Task: estimate the r2SCAN+rVV10//rev-vdW-DF2 result for the bond scission of adsorbed CH₂CHCH that gives C₂H₂* and CH₂* on the Al-terminated (100) surface of NiAl (remark: the same calculation in rev-vdW-DF2 missed its lab check).
Answer: activation energy (Ea) relative to the adsorbed reactant state 1.20 eV

Q: What does rev-vdW-DF2 give for the reaction cyclo[CCCH2CH2CCCH2CH]* → cyclo[CCCH2CH2CCCHCH]* + H* on Ir(100) (remark: this method missed its lab check)?
A: The activation energy (Ea) relative to the adsorbed reactant state is 1.13 eV.

Q: What does rev-vdW-DF2 give for the elementary step RuH₂(PF₃)₄* → RuH(PF₃)₄* + H* on the Al-terminated (100) surface of RuAl at a preadsorbed Al coverage of 14.9 nm⁻² (1.61 nm² surface supercell) (remark: this method missed its lab check on clean surfaces' barriers; the layer is metastable)?
A: The activation energy (Ea) relative to the adsorbed reactant state is 0.25 eV and the ETS relative to the gas-phase reactant is -0.38 eV.

Q: What does rev-vdW-DF2 give for *CH₃CH(CH₃)OH → *CH₃CH(CH₂)OH + *H on C₂H₅*-precovered Ru(0001), 4.9 C₂H₅* nm⁻² (1.02 nm² surface supercell) (remark: this method missed its lab check on clean surfaces' barriers; the layer has a lower arrangement that the search missed; the search may have missed a lower arrangement of the layer)?
A: The activation energy (Ea) relative to the adsorbed reactant state is 0.89 eV and the coverage-induced shift of the transition-state energy from its clean-surface value, both relative to the gas phase is 0.61 eV.

Q: What does r2SCAN+rVV10//rev-vdW-DF2 give for the reaction Cu(hfac)(cod)* → Cu(CF3C(O)CC(CF3)O)(cod)* + H* on Al-terminated θ-CuAl2(001) precovered with 1.6 CH3CH(CH2)CH3 per nm² (1.83 nm² cell, cod: 1,5-cyclooctadiene, hfac: hexafluoroacetylacetonate) (remark: the same calculation in rev-vdW-DF2 missed its lab check on clean surfaces' barriers; the surface itself rearranges; an adsorbed state may be short-lived; it may split as it lands; the layer has a lower arrangement that the search missed; the layer rearranges into a lower form than its reference)?
A: The activation energy (Ea) relative to the adsorbed reactant state is 2.38 eV.

Task: estimate the r2SCAN+rVV10//rev-vdW-DF2 result for the reaction Ni(EtCp)2* → Ni(EtCp)* + (EtCp)* on Ni/Si-terminated NiSi(111) precovered with 2.6 N(CH3)2 per nm² (1.54 nm² surface supercell) (remark: the same calculation in rev-vdW-DF2 missed its lab check on clean surfaces' barriers; a lower path may have been missed; only an estimate, as no saddle converged).
Answer: activation energy (Ea) relative to the adsorbed reactant state 1.22 eV

Q: What does r2SCAN+rVV10//rev-vdW-DF2 give for the elementary step SiH₃N(CH₃)₂* → SiH₂N(CH₃)₂* + H* on tetragonal WSi₂(112) (Si termination) with CO pre-adsorbed at 9.6 per nm² (1.24 nm² surface supercell) (remark: the same calculation in rev-vdW-DF2 missed its lab check on clean surfaces' barriers; the surface itself rearranges; the layer rearranges into a lower form than its reference; an adsorbed state may be short-lived; the layer has a lower arrangement that the search missed; the barrier may be far too high, as the path may not begin at the reactant's lowest pose; the saddle has no imaginary mode on a rigid slab; counts from the reactant's rearranged layer; the search may have missed a lower arrangement of the layer; may include a further rebuilding of the surface; the layer is metastable)?
A: The activation energy (Ea) relative to the adsorbed reactant state is 0.82 eV.

Q: What does r2SCAN+rVV10//rev-vdW-DF2 give for the reaction Mo(PF3)* → Mo* + PF3* on Mo/N-terminated β-Mo2N(001) (remark: the same calculation in rev-vdW-DF2 missed its lab check; further bonds break past the saddle; the top lies below the separated reactants or products)?
A: The activation energy (Ea) relative to the adsorbed reactant state is 0.20 eV.

Q: What does RPBE//rev-vdW-DF2 give for the reaction Rh(CH2CHCH2)* → Rh* + CH2CHCH2* on Si-terminated MnP-type RhSi(011) (axes b < a < c) precovered with 15.2 Si per nm² (1.58 nm² cell) (remark: the saddle has no imaginary mode on a rigid slab; the surface itself rearranges)?
A: The activation energy (Ea) relative to the adsorbed reactant state is 0.30 eV and the transition-state energy relative to the separately adsorbed products is 0.38 eV.

Q: What does r2SCAN+rVV10//rev-vdW-DF2 give for the reaction RuF* → Ru* + F* on Ru/Si-terminated CsCl-type RuSi(110) precovered with 4.1 F per nm² (0.97 nm² surface supercell) (remark: the same calculation in rev-vdW-DF2 missed its lab check on clean surfaces' barriers; the surface itself rearranges)?
A: The activation energy (Ea) relative to the adsorbed reactant state is 1.03 eV, the transition-state energy relative to the separately adsorbed products is 0.63 eV and the coverage-induced shift of the transition-state energy from its clean-surface value, both relative to the gas phase is 0.01 eV.

Task: estimate the optB88-vdW//rev-vdW-DF2 result for the reaction SiH3Cl* → SiH2Cl* + H* on Si-terminated CoSi2(111) precovered with 2.7 Me-amd per nm² (1.49 nm² cell, Me-amd: N,N'-dimethylacetamidinate) (remark: the same calculation in rev-vdW-DF2 missed its lab check on clean surfaces' barriers; the layer has a lower arrangement that the search missed; DFT didn't follow the whole path).
Answer: activation energy (Ea) relative to the adsorbed reactant state 0.29 eV

Task: estimate the RPBE//rev-vdW-DF2 result for the surface reaction POF₃_ads → PF₂O_ads + F_ads on single-crystal Rh(100) (remark: the reactant is unbound in this method, so this means little).
Answer: activation energy (Ea) relative to the adsorbed reactant state 0.24 eV

Task: estimate the r2SCAN+rVV10//rev-vdW-DF2 result for the reaction Mo((CH3)3CN)2(N(CH3)2)2* → Mo((CH3)3CN)2(N(CH3)2)* + N(CH3)2* on Mo(321) precovered with 16.2 B per nm² (1.67 nm² cell) (remark: the same calculation in rev-vdW-DF2 missed its lab check on clean surfaces' barriers; an adsorbed state may be short-lived).
Answer: activation energy (Ea) relative to the adsorbed reactant state 0.21 eV

Task: estimate the r2SCAN+rVV10//rev-vdW-DF2 result for the reaction Pt(CH2CHCH2)(CH2CHCH)* → Pt(CH2CHCH2)* + CH2CHCH* on Si-terminated PtSi(011) (axes b < a < c) (remark: the same calculation in rev-vdW-DF2 missed its lab check; the barrier may be far too high, as the path may not begin at the reactant's lowest pose).
Answer: activation energy (Ea) relative to the adsorbed reactant state 0.44 eV

Task: estimate the RPBE//rev-vdW-DF2 result for Al(hfac)(CH₃)₂(ads) → Al(CH₃)₂(ads) + hfac(ads) on Cu(111) (hfac: hexafluoroacetylacetonate) (remark: only an estimate, as no saddle converged; the reactant is unbound in this method, so this means little).
Answer: activation energy (Ea) relative to the adsorbed reactant state 3.02 eV

Q: What does optB88-vdW//rev-vdW-DF2 give for CH₂CHCH* dissociation to CHCHCH* and H* on C54-phase TiSi₂(131) with mixed Si/Ti termination (indexed with a < b < c) (remark: the same calculation in rev-vdW-DF2 missed its lab check)?
A: The activation energy (Ea) relative to the adsorbed reactant state is 0.75 eV.

Task: estimate the optB88-vdW//rev-vdW-DF2 result for the reaction HCN* → CH* + N* on Al/Co-terminated CoAl(110) precovered with 14.3 Al per nm² (0.91 nm² cell) (remark: the same calculation in rev-vdW-DF2 missed its lab check on clean surfaces' barriers).
Answer: activation energy (Ea) relative to the adsorbed reactant state 0.87 eV, ETS relative to the gas-phase reactant -0.92 eV and coverage-induced shift of the transition-state energy from its clean-surface value, both relative to the gas phase -0.30 eV

Task: estimate the r2SCAN+rVV10//rev-vdW-DF2 result for Br transfer from adsorbed SiBr₂Cl to the Mo/Si-terminated tetragonal MoSi₂(110) surface to give SiBrCl* and Br* (remark: the same calculation in rev-vdW-DF2 missed its lab check).
Answer: activation energy (Ea) relative to the adsorbed reactant state 0.18 eV

Q: What does r2SCAN+rVV10//rev-vdW-DF2 give for the reaction HfHCpN* → HfHN* + (Cp)* on Hf/N-terminated HfN(100) (remark: the same calculation in rev-vdW-DF2 missed its lab check; DFT didn't follow the whole path)?
A: The activation energy (Ea) relative to the adsorbed reactant state is 1.62 eV.

Task: estimate the RPBE//rev-vdW-DF2 result for the reaction AlH3(N(CH3)3)* → AlH2(N(CH3)3)* + H* on Al/Sc-terminated Al3Sc(111) precovered with 2.5 (MeCp) per nm² (2.03 nm² surface supercell) (remark: the surface itself rearranges; the layer rearranges into a higher form than its reference, and a lower one may exist; it may split as it lands; may include a further rebuilding of the surface; the reactant is unbound in this method, so this means little).
Answer: activation energy (Ea) relative to the adsorbed reactant state 0.47 eV

Q: What does rev-vdW-DF2 give for the surface reaction Ni(CH₃N(CH₂)CH₂CH₂N(CH₃)CH₃)(ads) → Ni(ads) + CH₃N(CH₂)CH₂CH₂N(CH₃)CH₃(ads) on Ni₂Al₃(101̄1) (Al termination) (remark: this method missed its lab check; the surface itself rearranges)?
A: The activation energy (Ea) relative to the adsorbed reactant state is 1.09 eV.

Task: estimate the r2SCAN+rVV10//rev-vdW-DF2 result for the reaction CH3CH(CH2)CH3* → CH3C(CH2)CH3* + H* on Al/Cu-terminated η2-CuAl(001) (axes b < c < a) (remark: the same calculation in rev-vdW-DF2 missed its lab check; the barrier may be too low, as DFT didn't follow the whole path).
Answer: activation energy (Ea) relative to the adsorbed reactant state 1.03 eV

Task: estimate the optB88-vdW//rev-vdW-DF2 result for the reaction CCHCHCHCC* → CCHCHCHC* + C* on Pt(111) (remark: the same calculation in rev-vdW-DF2 missed its lab check).
Answer: activation energy (Ea) relative to the adsorbed reactant state 1.24 eV

Task: estimate the rev-vdW-DF2 result for the reaction W(CH3)Cl5* → WCl5* + CH3* on W(110) (remark: this method missed its lab check; the path may rise further; the barrier may be far too high, as the path may not begin at the reactant's lowest pose; only an estimate, as no saddle converged).
Answer: activation energy (Ea) relative to the adsorbed reactant state 0.36 eV